DFT results

With r2SCAN+rVV10, we obtain for lanthanum-doped wurtzite Al₀.₈₃Sc₀.₁₇N (12.5% of cation sites) (0 GPa, Al₃₄Sc₈La₆N₄₈ quasirandom supercell, single configuration) an effective coordination of N atoms of 3.5 and an average first-shell bond length of N of 1.947 Å.
Calculations on lutetium-doped Al₀.₇₅Sc₀.₂₅N, hexagonal BN-like polymorph with planarity enforced, 12.5% cation-site doping (0 GPa, Al₃₀Sc₁₂Lu₆N₄₈ quasirandom supercell, single configuration) with r2SCAN+rVV10 yield an effective coordination of N atoms of 4.4 and an average first-shell bond length of N of 2.030 Å.
With r2SCAN+rVV10, we obtain for wurtzite-type AlN with indium substituted on 4.17% and lutetium on 4.17% of the cation sites (0 GPa, Al₄₄In₂Lu₂N₄₈ quasirandom supercell, single configuration) an effective coordination of N atoms of 3.9 and an average first-shell bond length of N of 1.904 Å.
Calculations on yttrium-doped Al₀.₇₅Sc₀.₂₅N, hexagonal BN-like polymorph with planarity enforced, 8.33% cation-site doping (epitaxially strained to the (0001) plane of the wurtzite phase at +2% biaxial strain, single Al₃₂Sc₁₂Y₄N₄₈ SQS) with r2SCAN+rVV10 yield an effective coordination of N atoms of 3.9 and an average first-shell bond length of N of 1.959 Å.
Calculations on layered hexagonal (held flat) AlN with Mg on 16.7% of the cation sites and Ta on 8.33% of the cation sites (clamped to the wurtzite phase's (0001) plane at +3% biaxial strain, one quasi-random Al36Mg8Ta4N48 cell) with r2SCAN+rVV10 yield an effective coordination of N atoms of 4.2 and an average first-shell bond length of N of 1.933 Å.
With r2SCAN+rVV10, we obtain for zinc blende AlN co-doped with 8.33% Ca and 4.17% Ta on the cation sites (0 GPa, Al₄₂Ca₄Ta₂N₄₈ quasirandom supercell, single configuration) an effective coordination of N atoms of 3.7 and an average first-shell bond length of N of 1.906 Å.
Calculations on yttrium-doped Al₀.₆₇Sc₀.₃₃N, rocksalt phase, doping level 16.7% of cation sites (0 GPa, Al₂₄Sc₁₆Y₈N₄₈ quasirandom supercell, single configuration) with r2SCAN+rVV10 yield an effective coordination of N atoms of 5.4 and an average first-shell bond length of N of 2.152 Å.
Calculations on boron-doped Al₀.₇₅Sc₀.₂₅N, hexagonal BN-like polymorph with planarity enforced, 12.5% cation-site doping (0 GPa, Al₃₀Sc₁₂B₆N₄₈ quasirandom supercell, single configuration) with r2SCAN+rVV10 yield an effective coordination of N atoms of 3.2 and an average first-shell bond length of N of 1.817 Å.
Calculations on layered hexagonal (held flat) Al0.75Sc0.25N with La on 16.7% of the cation sites (clamped to the wurtzite phase's (0001) plane at +2% biaxial strain, one quasi-random Al28Sc12La8N48 cell) with r2SCAN+rVV10 yield an effective coordination of N atoms of 3.2 and an average first-shell bond length of N of 1.952 Å.
Calculations on zincblende Al₀.₈₃Sc₀.₁₇N with 4.17% Gd cation substitution (0 GPa, Al₃₈Sc₈Gd₂N₄₈ quasirandom supercell, single configuration) with r2SCAN+rVV10 yield an effective coordination of N atoms of 3.8 and an average first-shell bond length of N of 1.929 Å.
With r2SCAN+rVV10, we obtain for GaN with dual cation substitution by Zn (33.3%) and Nb (16.7%) in the layered-hexagonal (h-BN-type) phase, layers held planar (0 GPa, Ga₂₄Zn₁₆Nb₈N₄₈ quasirandom supercell, single configuration) an effective coordination of N atoms of 3.8 and an average first-shell bond length of N of 1.989 Å.
With r2SCAN+rVV10, we obtain for the tetragonal (P42/nmc) phase of HfO₂ with cation-site V on 3.12% of cation sites and anion-site N on 1.56% of anion sites (0 GPa, Hf₃₁VO₆₃N quasirandom supercell, single configuration) (remark: the tetragonal cell is distorted, and is tetragonal only on average) an effective coordination of N atoms of 1.1 and an average first-shell bond length of N of 1.698 Å.
Calculations on wurtzite-type GaN with strontium substituted on 4.17% and hafnium on 4.17% of the cation sites (0 GPa, Ga₄₄Sr₂Hf₂N₄₈ quasirandom supercell, single configuration) with r2SCAN+rVV10 yield an effective coordination of N atoms of 3.9 and an average first-shell bond length of N of 1.956 Å.
Calculations on wurtzite-type AlN with magnesium substituted on 16.7% and silicon on 16.7% of the cation sites ((0001) film, ε_xx = ε_yy = -1%, single SQS cell (Al₃₂Mg₈Si₈N₄₈)) with r2SCAN+rVV10 yield an effective coordination of N atoms of 3.7 and an average first-shell bond length of N of 1.862 Å.
With r2SCAN+rVV10, we obtain for hexagonal Al₀.₆₇Sc₀.₃₃N (layered, basal planes fixed flat) with site occupancies of 2.08% Mg (cation) and 2.08% O (anion) (0 GPa, Al₃₁Sc₁₆MgN₄₇O quasirandom supercell, single configuration) an effective coordination of N atoms of 4.6, an average first-shell bond length of N of 2.015 Å, an effective coordination of O atoms of 4.1 and an average first-shell bond length of O of 2.032 Å.
With r2SCAN+rVV10, we obtain for beryllium-substituted bulk Al₀.₆₇Sc₀.₃₃N in the graphite-like hexagonal phase (sheets held planar, 6.25% of cations substituted, compensated by removing 2.08% of the nitrogen) (0 GPa, Al₂₉Sc₁₆Be₃N₄₇ quasirandom supercell, single configuration) an effective coordination of N atoms of 4.4 and an average first-shell bond length of N of 1.992 Å.
With r2SCAN+rVV10, we obtain for yttrium-doped Al₀.₆₇Sc₀.₃₃N, hexagonal BN-like polymorph with planarity enforced, 8.33% cation-site doping (epitaxially strained to the (0001) plane of the wurtzite phase at +2% biaxial strain, single Al₂₈Sc₁₆Y₄N₄₈ SQS) an effective coordination of N atoms of 4.0 and an average first-shell bond length of N of 1.988 Å.
Calculations on wurtzite-type AlN with indium substituted on 8.33% and yttrium on 8.33% of the cation sites (0 GPa, Al₄₀In₄Y₄N₄₈ quasirandom supercell, single configuration) with r2SCAN+rVV10 yield an effective coordination of N atoms of 3.7 and an average first-shell bond length of N of 1.921 Å.
With r2SCAN+rVV10, we obtain for wurtzite-type AlN with boron substituted on 4.17% and lanthanum on 4.17% of the cation sites (0 GPa, Al₄₄B₂La₂N₄₈ quasirandom supercell, single configuration) an effective coordination of N atoms of 3.8 and an average first-shell bond length of N of 1.879 Å.
Calculations on lutetium-doped Al₀.₇₅Sc₀.₂₅N, hexagonal BN-like polymorph with planarity enforced, 2.08% cation-site doping (0 GPa, Al₃₅Sc₁₂LuN₄₈ quasirandom supercell, single configuration) with r2SCAN+rVV10 yield an effective coordination of N atoms of 4.6 and an average first-shell bond length of N of 2.002 Å.
Calculations on zincblende Al₀.₆₇Sc₀.₃₃N with 2.08% Lu cation substitution (0 GPa, Al₃₁Sc₁₆LuN₄₈ quasirandom supercell, single configuration) with r2SCAN+rVV10 yield an effective coordination of N atoms of 3.8 and an average first-shell bond length of N of 1.955 Å.
With r2SCAN+rVV10, we obtain for yttrium-doped wurtzite Al₀.₇₅Sc₀.₂₅N (16.7% of cation sites) ((0001) film, ε_xx = ε_yy = -2%, single SQS cell (Al₂₈Sc₁₂Y₈N₄₈)) an effective coordination of N atoms of 3.6 and an average first-shell bond length of N of 1.958 Å.
With r2SCAN+rVV10, we obtain for gallium-doped wurtzite Al₀.₆₇Sc₀.₃₃N (8.33% of cation sites) ((0001) film, ε_xx = ε_yy = +3%, single SQS cell (Al₂₈Sc₁₆Ga₄N₄₈)) an effective coordination of N atoms of 3.8 and an average first-shell bond length of N of 1.974 Å.
Calculations on wurtzite GaN with Be on 4.17% of the cation sites and Ti on 4.17% of the cation sites (stress-free, one quasi-random Ga44Be2Ti2N48 cell) with r2SCAN+rVV10 yield an effective coordination of N atoms of 4.0 and an average first-shell bond length of N of 1.936 Å.